First-principles data

Ti$_4$V$_2$PdAu (Pm, monoclinic)
functional: HSE06
remark: doubtful: it includes the strain energy of another functional's geometry
mixing energy relative to Ti$_2$VAu and Ti$_2$VPd in the Ama2 structure: -4.165 meV per atom